Simulation summary

We ran PW6B95-D3(BJ)//ωB97X-D3(BJ) on the product complex of the gas-phase reaction Zr(N(CH3)2)4 + SiH3NHSiH3 → Zr(N(SiH3)2)(N(CH3)2)3 + HN(CH3)2 (singlet; second reactant: a molecular model of an imide bridge; surface modeled: silicon nitride) (remark: not checked against measurements) and found that its 298 K enthalpy referenced to the isolated reactants is -104.0 kJ mol⁻¹.
We ran PW6B95-D3(BJ)//ωB97X-D3(BJ) on the reactant complex of the gas-phase protolysis MoH2Cp2 + CH3OH → MoH2(CH3O)Cp + CpH (S = 0) (remark: not checked against measurements) and found that its 298 K enthalpy referenced to the isolated reactants is -27.1 kJ mol⁻¹.
When the reactant complex of the gas-phase ligand exchange RuCp2 + AlCl3 → RuCpCl + AlCpCl2 (singlet) is calculated with r2SCAN-D4//ωB97X-D3(BJ) (remark: not checked against measurements), the 298 K enthalpy referenced to the isolated reactants is -64.0 kJ mol⁻¹.
We ran r2SCAN-D4//ωB97X-D3(BJ) on the post-reaction complex for the gas-phase ligand metathesis Ga(C₂H₅)₃ + AlCl₃ → Ga(C₂H₅)₂Cl + Al(C₂H₅)Cl₂ (S = 0) (remark: not checked against measurements) and found that its 298 K enthalpy referenced to the isolated reactants is -148.2 kJ mol⁻¹.
When the product complex for the gas-phase abstraction reaction WBr₅ + CH₃ → WBr₄ + CH₃Br (in the S = 1 spin state) is calculated with ωB97M-V//ωB97X-D3(BJ) (remark: not checked against measurements; strong spin-orbit coupling is left out), the 298 K enthalpy referenced to the isolated reactants is -169.7 kJ mol⁻¹.
When the product complex of the gas-phase protolysis Ru(EtCp)2 + N2H4 → Ru(NH2NH)(EtCp) + EtCpH (singlet; EtCpH: 1-ethylcyclopentadiene) is calculated with r2SCAN-D4//ωB97X-D3(BJ) (remark: not checked against measurements), the 298 K enthalpy referenced to the isolated reactants is 93.8 kJ mol⁻¹.
We ran PW6B95-D3(BJ)//ωB97X-D3(BJ) on a ligand-exchange intermediate for MoI₄(g) + AlCl₃(g) → MoClI₃(g) + AlCl₂I(g) (triplet spin state, new bonds formed and old bonds not yet broken) (remark: not checked against measurements) and found that its 298 K enthalpy referenced to the isolated reactants is -75.0 kJ mol⁻¹.
We ran r2SCAN-D4//ωB97X-D3(BJ) on a gas-phase intermediate on the protolysis route from TaI₅ + N₂H₄ to Ta(NH₂NH)I₄ + HI (spin multiplicity 1, reacting bonds limited to the existing H-N and the new Ta-N) (remark: not checked against measurements) and found that its 298 K enthalpy referenced to the isolated reactants is -80.8 kJ mol⁻¹.